With rSCAN, we obtain for trigonal CsK$_{2}$I$_{3}$ [P-3m1, #164] a volume of 49.2 Å³/atom.